First-principles data

Q: What does B3LYP give for Sn2P2Se6 [P21/c] (remark: it relaxed far from the starting structure)?
A: The computed band gap is 2.80 eV.
In the lab, it shows a band gap of 1.73 eV (single crystal).

Task: estimate the r2SCAN, corrected for spin-orbit coupling result for anglesite (PbSO4).
Answer: formation energy -1.52 eV atom⁻¹
Experimentally, PbSO4 (Pnma) has a formation enthalpy of -919.94 kJ/mol, or -1.5891 eV/atom (anglesite, 298 K).